DFT results

Task: estimate the DFT-HSE06 result for chalcopyrite AgGaTe2.
Answer: theoretical energy band gap 1.19 eV
Measurements on it find a band gap of 1.32 eV (chalcopyrite, 298 K, direct).

Task: estimate the r²SCAN+rVV10 result for monoclinic PdNb2S2Se4 (space group C2/m).
Answer: a-axis lattice constant 12.37 Å, b-axis lattice constant 3.340 Å and length of lattice vector c 10.16 Å